{"compound": "HfZrTaSe6", "space_group": "P3m1", "system": "-0.5% biaxial strain in the (0001) plane", "method": "r2SCAN+D3(BJ)", "DOS within ~0.2 eV of EF [states/eV per atom]": 0.300, "energy difference ΔE with respect to the unstrained lattice [meV/atom]": 0.600, "average in-plane stress (σxx + σyy)/2 (tensile > 0) [GPa]": -0.772}
{"compound": "Ir7Sn", "space_group": "Fm-3m", "system": "on the lattice of Ir7Al", "method": "DFT-r2SCAN", "remark": "doubtful: the average over energy may be far from the value at the Fermi level itself, and can even change the other way", "DOS within ~0.2 eV of EF [states/eV per atom]": 0.684}
{"compound": "Co2 Ga2 Ge1", "space_group": "P3̄m1", "method": "DFT-PBEsol", "DOS within ~0.2 eV of EF [states/eV per atom]": 0.663}
{"compound": "Cr2 Ni1 O6 Sc1", "space_group": "R3", "method": "WC", "DOS within ~0.2 eV of EF [states/eV per atom]": 0.518, "near-EF spin polarization [%]": 99.99, "maximum spin magnetic moment on a single atom [μ_B]": 2.413}
{"compound": "Ag2 Pd5 Te1", "space_group": "I4mm", "method": "rSCAN", "DOS within ~0.2 eV of EF [states/eV per atom]": 0.414}
{"compound": "Hf3 S1 Se1 Te4", "space_group": "P3m1", "system": "external pressure of 6 GPa", "method": "DFT (LDA)", "DOS within ~0.2 eV of EF [states/eV per atom]": 0.289}
{"compound": "As1 Hg1 P1", "space_group": "C2", "system": "uniaxial strain ∥ [010]: -2.4%", "method": "DFT-PBEsol", "DOS within ~0.2 eV of EF [states/eV per atom]": 0.296, "axial stress under uniaxial loading (tensile positive) [GPa]": -2.841}
{"compound": "Co1 Fe4 Sn2", "space_group": "R3̄m", "system": "external pressure of 12 GPa", "method": "DFT-r2SCAN", "DOS within ~0.2 eV of EF [states/eV per atom]": 0.467, "near-EF spin polarization [%]": -30.84, "maximum spin magnetic moment on a single atom [μ_B]": 2.757}
{"compound": "Pt3 Sn1", "space_group": "Pmmn", "method": "DFT-PBEsol", "DOS within ~0.2 eV of EF [states/eV per atom]": 0.430}
{"compound": "Co4 Cu1 Sb3 Sr2", "space_group": "P4̄m2", "method": "DFT-r2SCAN", "DOS within ~0.2 eV of EF [states/eV per atom]": 0.569, "near-EF spin polarization [%]": -23.95, "maximum spin magnetic moment on a single atom [μ_B]": 1.546}
{"compound": "Ge3 Nb2 Zr2", "space_group": "C2/m", "system": "+2.25% biaxial strain parallel to (001), zero out-of-plane strain", "method": "HISS+SOC", "DOS within ~0.2 eV of EF [states/eV per atom]": 0.324}
{"compound": "SrAu4Sb4", "space_group": "I4/m", "method": "vdW-DF-cx", "DOS within ~0.2 eV of EF [states/eV per atom]": 0.289}
{"compound": "Mg2Ir2Ga3", "space_group": "C2/m", "system": "-2.4% biaxial strain in the (001) plane", "method": "mBEEF", "DOS within ~0.2 eV of EF [states/eV per atom]": 0.337}
{"compound": "Fe1 Ni1 Pt2", "space_group": "P4/mmm", "system": "under +6.75% shear between [110] and [001]", "method": "DFT (LDA)", "DOS within ~0.2 eV of EF [states/eV per atom]": 1.075, "mean magnitude of the group velocity on the Fermi surface [10⁵ m/s]": 2.903, "near-EF spin polarization [%]": -49.48, "maximum spin magnetic moment on a single atom [μ_B]": 2.920, "energy difference ΔE with respect to the unstrained lattice [meV/atom]": 25.05, "shear component of the stress tensor [GPa]": 9.217}
{"compound": "Co4 Ta1 Zr3", "space_group": "Pmmm", "method": "BEEF-vdW", "DOS within ~0.2 eV of EF [states/eV per atom]": 1.033, "near-EF spin polarization [%]": 9.84, "maximum spin magnetic moment on a single atom [μ_B]": 1.042}
{"compound": "ordered Sb₂S₀.₅Se₂.₅", "space_group": "C2/m", "system": "under biaxial strain of -2.4% in the (001) plane", "method": "DFT-r2SCAN", "DOS within ~0.2 eV of EF [states/eV per atom]": 0.158, "energy difference ΔE with respect to the unstrained lattice [meV/atom]": 4.536, "average in-plane stress (σxx + σyy)/2 (tensile > 0) [GPa]": -1.140}